Simulation summary

Calculations on YHPo [P-6m2, No. 187] (temperature: 300, bands: hse06, doping: 19) with Boltzmann transport with scattering in proportion to the density of states (r2SCAN's bands fitted to HSE06's, without spin-orbit coupling) yield an n-type Seebeck coefficient S (10¹⁹ cm⁻³, 300 K, DOS-proportional scattering) of -86 μV/K and a Seebeck coefficient at 300 K and a hole concentration of 10¹⁹ cm⁻³ (scattering rate proportional to the DOS) of 93 μV/K.
Calculations on Bi2S3 [R-3m] (temperature: 300, bands: hse06, doping: 19) with Boltzmann transport with scattering in proportion to the density of states (r2SCAN's bands fitted to HSE06's, with spin-orbit coupling) yield an n-type Seebeck coefficient S (10¹⁹ cm⁻³, 300 K, DOS-proportional scattering) of -113 μV/K and a Seebeck coefficient at 300 K and a hole concentration of 10¹⁹ cm⁻³ (scattering rate proportional to the DOS) of 203 μV/K.